crystal	case	functional	remark	initial-state chemical shift of the Zn 1s binding energy from its mean in the defect-free film [eV]	initial-state Zn 1s core-level shift (CLS) from the same atom's binding energy in the pristine structure [eV]
low-density amorphous InGaZnO4 (5.53 g/cm³)	Zn atom (bonded to 4 O; to 5 O without the defect; 3.78 Å from the defect) at interstitial H (charge -1; as a hydroxyl; nearest metals Zn at 2.3 Å, In at 2.6 Å, Zn at 2.9 Å, In at 2.9 Å and Ga at 2.9 Å)	r2SCAN	not checked against measurements; a learned potential made the glass; metals trap two of the electrons, and in HSE06 such forms are almost never as stable as charge +1; without the cell's charged background, about 0.2 eV higher per unit of positive charge; with the core hole its sign may differ	0.12	0.23